(10-10)-oriented hexagonal TiNb2Zn6 surface (No. 191), 18.9 Å thick film by DFT (r2SCAN) => density of electronic states g(E) within roughly 0.2 eV on either side of the Fermi level 0.631 states/eV per atom
tetragonal Hf2ZrNi (No. 123) by WC => density of electronic states g(E) within roughly 0.2 eV on either side of the Fermi level 0.869 states/eV per atom, Fermi-surface average of vF 3.129 10⁵ m/s
Zr3CoAl3Sn2 (P-62m), (10-10) surface, 18.1 Å film by DFT (r2SCAN) => density of electronic states g(E) within roughly 0.2 eV on either side of the Fermi level 0.389 states/eV per atom, spin polarisation of the electronic states near the Fermi level 6.81 %, highest spin magnetic moment among all atomic sites 1.076 μ_B
(0001)-oriented hexagonal Mg3Zr4 surface (No. 176), 7.5 Å thick film by HSE03 => density of electronic states g(E) within roughly 0.2 eV on either side of the Fermi level 0.883 states/eV per atom